DFT results

When La<sub>4</sub>P<sub>2</sub>SeCl (P2/m, monoclinic) is calculated with r²SCAN+rVV10, the g(E<sub>F</sub>) is 0.42 per eV per atom.
We ran r²SCAN+rVV10 on NbSeS (P6<sub>3</sub>mc, hexagonal) and found that its valence-band separation E<sub>v1</sub> − E<sub>v2</sub> within the VBM spin channel is 0.00 eV.
When Ba<sub>2</sub>CoB<sub>6</sub>O<sub>12</sub> (R-3, rhombohedral) is calculated with r²SCAN+U, the O 2p orbital occupancy per atom is 5.0 and the mean energy of the filled oxygen 2p states measured from the valence band edge is -3.94 eV.
We ran r²SCAN on LaNiCu<sub>2</sub> (P-1, triclinic) and found that its CIELAB lightness L* is 78, its a* is 0.00, its CIE 1976 b* coordinate is 2 and its CIE 1976 a,b chroma is 2.